[r2SCAN+D3(BJ)] PdTe4 (space group Pmna, #53), phosphorus atom occupying a tellurium lattice site (4-fold site), 1 out of 32: substitution energy = 0.57 eV
[r2SCAN] CaO5V2 (space group Pmmn, #59), niobium atom occupying a vanadium lattice site, dopant: Nb, 12.5% (remark: not the ground state): lattice constant a = 3.588 Å, lattice constant b = 11.44 Å, lattice constant c = 4.957 Å, mean distance from the doped site to its nearest neighbour = 1.779 Å, change in volume per atom = 1.721 %
[r2SCAN] Al3Ga2PtSc3 (space group P-62m, #189), (10-10) slab, 11.5 Å slab: mean distance to the nearest neighbour = 2.658 Å, distance between the film's outermost nuclei = 10.37 Å, shortest distance between two atoms = 2.572 Å
[HSE06] Al2GdSi2 (space group P-3m1, #164), calcium atom occupying a gadolinium lattice site, 1 out of 6: substitution energy = 0.48 eV
[DSH] MgPb2S3 (space group Immm, #71): calculated widest gap near the Fermi level = 1.238 eV, calculated gap between filled and empty levels = 1.238 eV
[r2SCAN+SOC] AlZn3Zr4 (space group P4/mmm, #123), (110) slab, 10.8 Å slab: density of states within about 0.2 eV of the Fermi level = 0.946 states/eV per atom
[PET-OMat-S (machine-learned potential)] AuInScZn (space group F-43m, #216): volume = 19.0 Å³/atom
[r2SCAN] Bi2GaZr6 (space group P-62m, #189), (10-10) slab, 19.9 Å slab: density of states within about 0.2 eV of the Fermi level = 0.715 states/eV per atom
[PBEsol] In2La2Pd (space group C2/m, #12), (001) slab, 11.3 Å slab: work function = 3.71 eV
[r2SCAN] ordered ScP0.5As0.5 (space group R-3m, #166): formation energy = -1.66 eV/atom
[BEEF-vdW] O3-type NaS2Ti, (11-20) slab, 6.9 Å slab: density of states within about 0.2 eV of the Fermi level = 0.619 states/eV per atom
[optPBE-vdW] Cu2S4SiZn (space group Pc, #7), gallium atom occupying a silicon lattice site, 1 out of 4 (remark: doubtful: it includes the strain energy of another functional's geometry): substitution energy = 0.23 eV